DFT results

We ran PBEsol+SOC on CrNi5 (Cmmm, No. 65) and found that its net moment is 0.3 μB per atom.
When 1T-VS2 (ε = +2.4% along [11-20], all other strain components zero) is calculated with r²SCAN+D3(BJ), the net moment is 0.3 μB per atom.
When WVS3Se (P3m1, No. 156) (ε_biax = +0.5% in the (0001) plane) is calculated with r²SCAN-L, the net moment is 0.2 μB per atom.
When CoNi3 (R-3m, No. 166) is calculated with OFR2, the net moment is 0.9 μB per atom. In the lab, Co0.25Ni0.75 (alloy, fcc, Fm-3m) shows a saturation moment per atom of 0.876 μB (298 K).
When MnRhPtAl (F-43m, No. 216) is calculated with PBEsol, the net moment is 1.1 μB per atom.
We ran LDA+SOC on NiAu (P4/nmm, No. 129) (at 2 gigapascals) and found that its net moment is 0.2 μB per atom.
When CsCuAlF6 (C2, No. 5) is calculated with PBEsol+D3, the net moment is 0.1 μB per atom.
We ran vdW-DF-cx+SOC on CrFeIr2 (I-4m2, No. 119) and found that its net moment is 0.4 μB per atom.
We ran HSE06 on MnAl2 (P4/mmm) and found that its net moment is 1.0 μB per atom.
When GdAlO3 (R-3c, No. 167) is calculated with TASK, the net moment is 1.4 μB per atom.
When SnFe3Ge2 (P6/mmm, No. 191) (uniaxial [11-20] strain of -0.5%) is calculated with r²SCAN, the net moment is 1.1 μB per atom.
When PtNiSi (F-43m, No. 216) (in the unit cell of PtPdSi) is calculated with WC (remark: doubtful), the net moment is 0.0 μB per atom.